First-principles data

La8Ge3AsTe4 [R-3m]
functional: r²SCAN+rVV10
imaginary part of the interband dielectric function at 0.5 eV: 0.44
imaginary part of the interband dielectric function at 0.75 eV: 2.5
imaginary part of the interband dielectric function at 1 eV: 7.3
imaginary part of the interband dielectric function at 1.25 eV: 9.6
imaginary part of the interband dielectric function at 1.5 eV: 9.8
imaginary part of the interband dielectric function at 2 eV: 6.6